bare Ru(0001), reaction CH3O3S* + H2 → MeSO3H + H* at a full inhibitor layer of methanesulfonic acid (bound by MeSO3H → CH3SO3* + ½ H2; 5.7 per nm²), 1.57 nm² cell by optB88-vdW//r2SCAN+rVV10 (remark: r2SCAN+rVV10 missed its lab check on layers' densities and losses; the reference surface relaxed to a lower form) => reaction energy (from the separated reactants to the adsorbed products) 0.77 eV, reaction energy (from the separated reactants to the separated products) 1.88 eV, desorption energy of the gaseous product 1.12 eV
SiHCl₂(ads) → SiHCl(ads) + Cl(ads) on the Mo(321) surface by optB88-vdW//rev-vdW-DF2 (remark: not checked against measurements) => reaction energy (each species adsorbed separately) -1.08 eV
reaction Ti(CH3CH(CH3)O)4* → Ti(CH3CH(CH3)O)3* + CH3CH(CH3)O* on Si-terminated C54-TiSi2(111) by r2SCAN+rVV10//rev-vdW-DF2 (remark: this method puts whole depositions too far uphill) => reaction energy (each species adsorbed separately) -0.09 eV
amorphous SiO2 with 4.1 OH per nm², reaction O-H* + Ti(NMe2)4 → O-Ti(NMe2)3* + HNMe2 (Ti(NMe2)4 = tetrakis(dimethylamido)titanium) at a full inhibitor layer of acetic acid (bound by AcOH + OH* → C2H3O2* + H2O; 3.4 per nm²), 1.45 nm² cell by r2SCAN+rVV10 (remark: not checked against measurements; one patch of a glass that a learned potential made; the slab has a lower form) => reaction energy (from the separated reactants to the adsorbed products) -0.62 eV, reaction energy (from the separated reactants to the separated products) -0.48 eV
the reaction Rh(CH2CHCH2)(CO)2* + H* → Rh(CO)2* + CH3CHCH2* on Rh(211) by RPBE//rev-vdW-DF2 (remark: this method puts whole depositions too far uphill) => reaction energy (each species adsorbed separately) -0.22 eV